DFT results

1. Bi3Sb5O14 (space group P1, triclinic): DFT-r2SCAN mean distance from Sb to its 3 nearest neighbours 2.023 Å
2. Zn3Sb2O6 (space group P21/c): DFT-PBEsol mean distance from Sb to its 3 nearest neighbours 1.976 Å